First-principles data

Hg4BeTe5 (I-4) by r²SCAN+rVV10 -> incompressibility 46 GPa
CuZn3InS5 (P1) by DFT (r2SCAN) -> lowest antisite pair formation energy 0.07 eV
BaPdSn3 (I4mm) by DFT (r2SCAN) -> meta-GGA (r2SCAN) adsorption energy for *H 0.105 eV, r²SCAN adsorption energy of CO -0.96 eV
CuAl2-type iron distannide by DFT (r2SCAN) -> largest atomic magnetic moment 2.50 μ_B, spontaneous magnetization 0.00 T, magnitude of the spin polarization at the Fermi level 0.00 %, energetic preference for ferromagnetism over the lowest-lying alternative ordering -63 meV per magnetic atom [experimental value: ordered moment = 1.64 μB (C16 (CuAl2 type), for Fe, 5 K)]